{"compound": "one S atom filling a single Nb vacancy 1.2 Å beneath the Si-terminated (10-12) facet of NbSi₂", "system": "S moves off-site on relaxation", "method": "rev-vdW-DF2", "remark": "metastable, as the impurity lies lower away from the site", "height of the sulfur atom over the uppermost atoms of the pristine surface [angstrom]": 0.13, "S displacement from the ideal lattice site [angstrom]": 1.85, "S–Si NN distance [angstrom]": 2.20, "S–Nb NN distance [angstrom]": 2.63, "Bader charge on S [e]": -0.95, "maximum host-atom displacement [angstrom]": 1.15}
{"compound": "bare (110) face of molybdenum", "system": "reaction acetone → C3H5O* + H* (by C-H scission), cell footprint 1.12 nm²", "method": "RPBE//r2SCAN+rVV10", "remark": "r2SCAN+rVV10 missed its lab check on barriers; the adsorbed molecule has a nearly broken bond", "surface reaction barrier starting from the adsorbed state [eV]": 0.53}
{"compound": "a-Al₂O₃ with an OH site density of 7.2 sites/nm²", "system": "reaction O-H* + MoO2Cl2 → O-MoO2Cl* + HCl at a full inhibitor layer of hexanethiol (bound by HexSH + OH* → C6H13S* + H2O; 4.5 per nm²), less one molecule per cell,, 10 Pa gas pressure, 1.11 nm² cell", "method": "transition-state theory on rev-vdW-DF2//r2SCAN+rVV10", "remark": "not checked against measurements; from a constrained structure, not a true saddle; one patch of a glass that a learned potential made; the separated products may be too high; the slab has a lower form; with estimated vibrations", "log10(r_net / s⁻¹) per site at 250 °C, competing reactions neglected": -6.4, "log10(r_net / s⁻¹) per site at 400 °C, competing reactions neglected": -5.0, "log10(r_net / s⁻¹) per site at 550 °C, competing reactions neglected": -4.1}
{"compound": "the reaction Ta(NH3)F5* → Ta(NH2)(HF)F4* on N-terminated ε-TaN(10-11)", "method": "harmonic transition-state theory on optB88-vdW//rev-vdW-DF2", "remark": "the same calculation in rev-vdW-DF2 missed its lab check on barriers; the barrier may be far too high, as the path may not begin at the reactant's lowest pose; only an estimate, as no saddle converged", "log10(kf/s⁻¹) at 200 °C": -13.1, "log10(kf/s⁻¹) at 300 °C": -8.5, "log10(kf/s⁻¹) at 400 °C": -5.2, "300 °C reverse rate constant, log10(k/s⁻¹)": 1.3}